Simulation summary

ilmenite-type zinc metasilicate by DFT-HSE06 → a-axis length 4.744 Å, c-axis lattice parameter 13.81 Å [measured: a = 4.746, c = 13.757 Å (ilmenite)]
Hf2CrN3 in I4/mmm, (001) surface, 13.1 Å film by DFT-PBEsol → surface energy σ 1.1 J m⁻²
AgZn4 in I4/m, (110) surface, 4.3 Å film by r2SCAN+D3(BJ)-ATM (remark: doubtful) → electronic DOS in a window of about ±0.2 eV centered on the Fermi energy 0.374 states/eV per atom
monoclinic ordered Sr$_{0.5}$Ca$_{0.5}$O$_2$ in C2, Yb$_\text{Ca}$, 1/9 substitution by DFT-r2SCAN → a-axis length 6.986 Å, b 3.736 Å, c-axis lattice parameter 7.235 Å, ⟨d$_{NN}$⟩ (dopant site, 8-fold coordination) 2.392 Å, relative change in mean atomic volume 0.085 %
orthorhombic Sr$_2$MgAg$_3$Bi$_4$ in C222, Hf$_\text{Sr}$, 1/6 substitution by DFT-PBEsol → a-axis length 6.766 Å, b 6.848 Å, c-axis lattice parameter 12.15 Å, ⟨d$_{NN}$⟩ (dopant site, 16-fold coordination) 3.802 Å, relative change in mean atomic volume 0.344 %
monoclinic Cd$_4$ZnHg$_3$Se$_4$Te$_4$ in Cm by DFT-HSE06 → calculated electronic band gap 0.3 eV
monoclinic Cd$_2$SnGeAs$_4$ in C2 by DFT-r2SCAN → atomic volume 27 Å3/atom
rhombohedral Ni$_3$C (nickel carbide) in R$\bar{3}$c, Al$_\text{Ni}$, 4.17% Al substitution by DFT-PBEsol → electronic DOS in a window of about ±0.4 eV centered on the Fermi energy 0.562 states/eV per atom
monoclinic ScSbO$_4$ in C2/c, neutral V$_\text{Sc}$, 24-atom host supercell by DFT-PBEsol → total magnetic moment per cell 3 μB, maximum site-projected spin moment 0.572 μB
trigonal Cd$_8$SSe$_3$Te$_4$ in P3m1, Cl$_\text{Se}$ (site 2 of 3), 1/9 substitution by MACE-MPA-0 (machine-learned potential) → substitution energy -0.1 eV
orthorhombic ordered CdS$_{0.6}$Te$_{0.4}$(100) slab in Imm2, 8.6-Å-thick slab by DFT-PBEsol → surface energy σ 0.3 J m⁻²
LaIrZn, film, in (11$\bar{2}$0) orientation,, ca. 11 Å thick, outermost iridium exchanged for platinum by N12 → work function φ 3.1 eV
Ca3AgIn2 in P4/mmm by PET-OMAD-S (machine-learned potential) → lowest Γ-point phonon frequency excluding acoustic modes (imaginary reported as negative) 61.50 cm⁻¹
TaW2Mo3C3 in Cm, neutral C vacancy (next to 4 Mo, 1 Ta and 1 W), 27-atom cell, from the pure elements by WC (remark: doubtful: it includes the strain energy of another functional's geometry) → ΔE$_f$ 1.1 eV
rhombohedral Ba$_3$Au(11$\bar{2}$0) slab in R$\bar{3}$m, 11.5-Å-thick slab by DFT-HSE06 (remark: doubtful: it includes the strain energy of another functional's geometry) → surface energy σ 0.4 J m⁻²
Ca2MgO3 in P-3m1, As substituting for O (next to 3 Ca and 3 Mg), 1 in 12 by DFT-r2SCAN → calculated largest eigenvalue gap in the neighborhood of the Fermi level 2.338 eV, calculated highest occupied to lowest unoccupied eigenvalue gap 0.208 eV